a-SiO$_{2}$ functionalized with OH at 4.1 groups/nm², Cl atom (in ClP; bonded to P) of the adsorbed product of the step O-H* + O-PCl2* → (O)2PCl* + HCl (earlier: PCl3 binds at O-H and loses Cl as HCl), θ = 0.69 nm⁻²
functional: r2SCAN+rVV10
remark: one small patch, and a learned potential made the glass; the surface is metastable, as it has a lower form; the product may have lower forms
internuclear distance of the chlorine-phosphorus bond: 2.11 Å
vertical distance above the highest heavy atom of the adsorbate-free surface: 1.5 Å